{"compound": "BiSrBaAt", "space_group": "R3m", "method": "HSE06", "a-axis lattice constant [Å]": 5.058, "c lattice constant [Å]": 24.82}
{"compound": "Cu2CaAs2", "space_group": "Cmme", "system": "Ag substituting for Cu (AgCu) (5-fold site), 1 in every 12 substituted", "method": "r2SCAN", "a-axis lattice constant [Å]": 5.891, "b-axis length [Å]": 5.878, "c lattice constant [Å]": 10.36, "average bond length at the dopant site (5 nearest neighbors) [Å]": 2.638, "ΔV_atom/V_atom [%]": 1.913}
{"compound": "Co6FeP4", "space_group": "P-6m2", "system": "neutral missing Co atom (VCo) (4-fold site), 33-atom host supercell, chemical potentials taken from the elemental phases", "method": "r2SCAN", "remark": "not the ground state; doubtful: it includes the strain energy of another functional's geometry", "ΔE_f [eV]": 0.80}
{"compound": "In2SeS", "system": "sheet", "method": "vdW-DF-C09", "remark": "doubtful", "directionally averaged hole effective mass (harmonic mean) [m_0]": 4.359}
{"compound": "AgRh2Sc3", "space_group": "P4/mmm", "system": "neutral missing Ag atom (VAg), 24-atom host supercell, chemical potentials taken from the elemental phases", "method": "BLYP", "remark": "doubtful: it includes the strain energy of another functional's geometry", "ΔE_f [eV]": 0.75}
{"compound": "ZrCuGe2", "space_group": "P4/nmm", "system": "Si substituting for Ge (4-fold site), 1 in 16", "method": "r2SCAN", "substitution energy E_sub [eV]": -0.09}
{"compound": "ScRbTe2 (11-20)", "space_group": "R-3m", "system": "4.3 Å thick layer", "method": "LDA", "IP [eV]": 5.00}
{"compound": "LuNa3Cl6 (11-20)", "space_group": "R-3", "system": "14.0 Å thick layer", "method": "BLYP+D3", "remark": "doubtful: it includes the strain energy of another functional's geometry", "E_surf [J/m^2]": 0.43}
{"compound": "InGa2P3", "space_group": "Pmn21", "system": "Ge substituting for P (next to 1 Ga and 3 In), 1 in 12", "method": "PBEsol", "substitution energy E_sub [eV]": 1.37}
{"compound": "SnTi2ZrSe8", "space_group": "P2/m", "method": "LDA", "remark": "doubtful: it includes the strain energy of another functional's geometry", "E_f [eV atom⁻¹]": -0.98}
{"compound": "InTeS2 (10-10)", "space_group": "R-3m", "system": "5.4 Å thick layer", "method": "LDA", "remark": "doubtful: it includes the strain energy of another functional's geometry", "E_surf [J/m^2]": 0.60}
{"compound": "MoKCs2F6", "space_group": "Fm-3m", "method": "N12", "largest single-site spin moment (m_max) [μB]": 2.496}
{"compound": "Ru3TiO8", "space_group": "P2/m", "method": "PBEsol", "density of states N(E) averaged over approximately E_F ± 0.4 eV [states/eV per atom]": 0.653}
{"compound": "CdPb4S5 (001)", "space_group": "I4/m", "system": "11.7 Å thick layer", "method": "PET-OMat-S (machine-learned potential)", "E_surf [J/m^2]": 0.11}
{"compound": "Sn2Ir", "space_group": "Fm-3m", "system": "Be substituting for Sn (BeSn), x_Be = 12.5%", "method": "PBEsol", "density of states N(E) averaged over approximately E_F ± 0.4 eV [states/eV per atom]": 0.492}
{"compound": "SrCa2MgAu4", "space_group": "R-3m", "system": "(10-10) surface, 4.3 Å film", "method": "r2SCAN", "average nearest-neighbour interatomic distance [Å]": 2.888, "extent of the slab's atomic coordinates along the surface normal [Å]": 4.556, "shortest interatomic distance d_min [Å]": 2.699}